First-principles data

Ga4PN3 (P-43m) / PET-OMat-S (machine-learned potential) / energy of mixing from GaN and GaP in the F-43m structure: 197.5 meV/atom
Ga4 N1 P3 (P-43m) / PET-OMat-S (machine-learned potential) / energy of mixing from GaN and GaP in the F-43m structure: 140.7 meV/atom
Ga2PN (P-4m2) / PBEsol / energy of mixing from GaN and GaP in the F-43m structure: 223.5 meV/atom